DFT results

Al2As3Ga4P3 in P3m1, #156
functional: HSE06
theoretical lowest direct band-gap energy E_dir: 1.819 eV
mh* (harmonic average over directions): 0.270 m_0

SnPtS3Te in P3m1
functional: HSE06+D3(BJ)
theoretical bandgap energy: 0.35 eV

AsB5P3Sb in R3m, #160
functional: r2SCAN
theoretical lowest direct band-gap energy E_dir: 1.880 eV

Al2AsIn2N3 in Pmm2, #25, at the lattice parameters of Ga2Al2N3As
functional: SevenNet-l3i5 (machine-learned potential)
remark: doubtful: it relaxed to a cell whose proportions differ from the given one's by over 8%; without LO-TO splitting
top zone-centre optical mode: 768 cm^-1

Al4PSb3 in P-4m2, #115, at the lattice parameters of Ga4PSb3
functional: HSE06
theoretical bandgap energy: 1.46 eV

Hf2CoCuGe2 in P3m1
functional: PBEsol
ΔEf: -0.64 eV/atom

CdZn3O4 in P-4m2
functional: PBEsol
remark: without LO-TO splitting
top zone-centre optical mode: 521 cm^-1

MnRu2Bi in Fm-3m, on the lattice of MnRu2Sb
functional: optB86b-vdW+SOC
near-Fermi-level density of states (DOS, window half-width ≈ 0.2 eV): 0.709 states/eV per atom
maximum local spin moment: 3.416 μB
largest single-atom μ_orb (magnitude): 0.045 μB